Simulation summary

r²SCAN+U predicts that NaTlUF₆ (P3̄1c) has a μ0M of 0.13 T.

DFT-r2SCAN predicts that Fe₂Ni₃Pd₄ (C2/m) has a μ0M of 0.99 T and a DOS spin polarization at EF of -70 %.

r²SCAN+U gives CsLiUBr6 (P-31c) a μ0M of 0.064 T.

DFT-r2SCAN predicts that Fe₂CoGaN (P4/mmm) has a μ0M of 1.17 T and a DOS spin polarization at EF of -64 %.

DFT-r2SCAN gives CsNp₂F₈ (C2/m) a μ0M of 0.45 T and a DOS spin polarization at EF of 100 %.

r²SCAN+U gives AgCuMnF6 (P42nm) a μ0M of 0.30 T and a DOS spin polarization at EF of 100 %.

r²SCAN+rVV10 gives Rb₄PaU₃Te₈ (R3̄m) a μ0M of 0.21 T and a DOS spin polarization at EF of 100 %.

r²SCAN+rVV10 gives Ba6AgP2 (P-31m) a μ0M of 0.022 T and a DOS spin polarization at EF of -61 %.